Simulation summary

Within GFN1-xTB (tight binding), Nb2ReS8W (space group Amm2) is found to have a density of states within about 0.4 eV of the Fermi level of 0.566 states/eV per atom.

Ag5Cu3 (space group I4mm) was studied in EAM (force field) (remark: without LO-TO splitting), where its highest zone-center phonon equals 212 cm-1.

F6MgMnRb2 (space group P4/mmm) was studied in r2SCAN (remark: not the ground state), where its magnetic moment equals 0.50 μB/atom.

Within r²SCAN+rVV10, MnNiS3Se (space group Cm) is found to have a computed band gap of 0.00 eV.

Within rMS-RPBEl, Ce2MoO6 (space group I-42m) is found to have a volume of 16.2 Å³/atom.

Within LDA, C8Ge7Nb (space group P3m1) (same cell size and shape as NbSi7C8) is found to have a density of states within about 0.4 eV of the Fermi level of 0.118 states/eV per atom.

HgMg3S7Zn3 (space group R3m) was studied in r2SCAN, where its formation energy equals -1.13 eV/atom.

Within PBEsol, CoHf4P (space group P4/mcc) (-0.75% [001] uniaxial strain) is found to have a volume of 17.2 Å³/atom.